DFT results

Y₃Ni₈Zn (R3m)
functional: r²SCAN
number of electrons in occupied 4d states per Y atom: 2.5
EF-referenced center of mass of the occupied Y 4d partial DOS: -2.65 eV
number of electrons in occupied 3d states per Ni atom: 8.9
EF-referenced center of mass of the occupied Ni 3d partial DOS: -1.86 eV
number of electrons in occupied 3d states per Zn atom: 10
EF-referenced center of mass of the occupied Zn 3d partial DOS: -7.39 eV

Rb₂BaCdAs₂ (Pmc2₁)
functional: r2SCAN+rVV10
number of electrons in occupied 4s states per As atom: 1.8
VBM-referenced center of mass of the occupied As 4s partial DOS: -9.30 eV
number of electrons in occupied 4p states per As atom: 4.8
VBM-referenced center of mass of the occupied As 4p partial DOS: -1.11 eV

LiAgTeCl₆ (P3̄1c)
functional: r2SCAN+rVV10
number of electrons in occupied 4d states per Ag atom: 9.9
VBM-referenced center of mass of the occupied Ag 4d partial DOS: -1.86 eV
number of electrons in occupied 5s states per Te atom: 2.0
VBM-referenced center of mass of the occupied Te 5s partial DOS: -10.93 eV
number of electrons in occupied 5p states per Te atom: 2.6
number of electrons in occupied 3p states per Cl atom: 5.5

Sc₂AgAl₈ (P4/mmm)
functional: r²SCAN
number of electrons in occupied 3d states per Sc atom: 2.2
EF-referenced center of mass of the occupied Sc 3d partial DOS: -2.22 eV
number of electrons in occupied 4d states per Ag atom: 9.6
EF-referenced center of mass of the occupied Ag 4d partial DOS: -7.06 eV
number of electrons in occupied 3p states per Al atom: 2.2
EF-referenced center of mass of the occupied Al 3p partial DOS: -3.79 eV

Sr₂PbI₆ (C2/m)
functional: r2SCAN+rVV10
number of electrons in occupied 6s states per Pb atom: 2.0
VBM-referenced center of mass of the occupied Pb 6s partial DOS: -6.69 eV
number of electrons in occupied 6p states per Pb atom: 1.6
number of electrons in occupied 5p states per I atom: 5.6
VBM-referenced center of mass of the occupied I 5p partial DOS: -1.29 eV

Y₆Ru₂Al (Immm)
functional: r²SCAN
number of electrons in occupied 4d states per Y atom: 2.0
EF-referenced center of mass of the occupied Y 4d partial DOS: -1.57 eV
number of electrons in occupied 4d states per Ru atom: 7.6
EF-referenced center of mass of the occupied Ru 4d partial DOS: -1.98 eV
number of electrons in occupied 3p states per Al atom: 2.5
EF-referenced center of mass of the occupied Al 3p partial DOS: -1.65 eV

Ba₂MnIrO₆ (Fm3̄m)
functional: r2SCAN+U
number of electrons in occupied 2p states per O atom: 5.1
VBM-referenced center of mass of the occupied O 2p partial DOS: -3.37 eV

Sc3Co7Ga2 (R-3m)
functional: r²SCAN
number of electrons in occupied 4p states per Ga atom: 2.6
EF-referenced center of mass of the occupied Ga 4p partial DOS: -3.76 eV

NiPd₁₄Ga (Amm2)
functional: r²SCAN
number of electrons in occupied 3d states per Ni atom: 8.6
EF-referenced center of mass of the occupied Ni 3d partial DOS: -2.30 eV
number of electrons in occupied 4d states per Pd atom: 9.3
EF-referenced center of mass of the occupied Pd 4d partial DOS: -2.59 eV
number of electrons in occupied 4s states per Ga atom: 1.2
EF-referenced center of mass of the occupied Ga 4s partial DOS: -7.11 eV

Cs₄HClF₂ (P2/m)
functional: r2SCAN+rVV10
number of electrons in occupied 2p states per F atom: 5.9
VBM-referenced center of mass of the occupied F 2p partial DOS: -3.13 eV

CsPaIrO6 (Imma)
functional: r²SCAN
number of electrons in occupied 5d states per Ir atom: 6.0
VBM-referenced center of mass of the occupied Ir 5d partial DOS: -5.03 eV
number of electrons in occupied 2p states per O atom: 4.7
VBM-referenced center of mass of the occupied O 2p partial DOS: -2.69 eV

Na₂NHSO₃ (Pccn)
functional: r²SCAN
number of electrons in occupied 2p states per N atom: 4.3
VBM-referenced center of mass of the occupied N 2p partial DOS: -2.66 eV
number of electrons in occupied 1s states per H atom: 0.5
VBM-referenced center of mass of the occupied H 1s partial DOS: -7.23 eV
number of electrons in occupied 3p states per S atom: 1.3
VBM-referenced center of mass of the occupied S 3p partial DOS: -6.59 eV

AgPdInF₆ (P4₂nm)
functional: r²SCAN
number of electrons in occupied 4d states per Ag atom: 9.9
VBM-referenced center of mass of the occupied Ag 4d partial DOS: -0.80 eV
number of electrons in occupied 4d states per Pd atom: 8.3
VBM-referenced center of mass of the occupied Pd 4d partial DOS: -2.29 eV
number of electrons in occupied 5s states per In atom: 0.4
VBM-referenced center of mass of the occupied In 5s partial DOS: -6.97 eV

Ag₃ZnIn₂ (C2/c)
functional: r²SCAN
number of electrons in occupied 4d states per Ag atom: 9.8
EF-referenced center of mass of the occupied Ag 4d partial DOS: -5.21 eV
number of electrons in occupied 3d states per Zn atom: 10
EF-referenced center of mass of the occupied Zn 3d partial DOS: -7.80 eV
number of electrons in occupied 5s states per In atom: 1.4
EF-referenced center of mass of the occupied In 5s partial DOS: -5.67 eV

SrCaGa₄O₈ (Imm2)
functional: r²SCAN
number of electrons in occupied 4s states per Ga atom: 0.5
VBM-referenced center of mass of the occupied Ga 4s partial DOS: -5.25 eV
number of electrons in occupied 4p states per Ga atom: 0.8
VBM-referenced center of mass of the occupied Ga 4p partial DOS: -3.01 eV
number of electrons in occupied 2p states per O atom: 5.1
VBM-referenced center of mass of the occupied O 2p partial DOS: -1.85 eV

Mg₃(TeO₃)₂Br₂ (C2/m)
functional: r2SCAN+rVV10
number of electrons in occupied 2p states per O atom: 5.2
VBM-referenced center of mass of the occupied O 2p partial DOS: -2.50 eV